Simulation summary

compound, case, theory, principal component of A(¹⁴N) with the smallest absolute value [MHz], ¹⁴N HFC principal value Aii (second largest in magnitude) [MHz], largest-magnitude principal value of the ¹⁴N hyperfine tensor [MHz], core polarisation term of the ¹⁴N isotropic HFCC [MHz]
wurtzite aluminum nitride, "calcium–oxygen defect pair (Ca_Al–O_N), charge +1, spin 1/2, about C1 symmetry, nucleus: N with 3 Al at 1.90 to 1.94 Å and 1 Ca at 2.22 Å, with the most spin", HSE06, -12.4, -12.5, 94.8, -35.5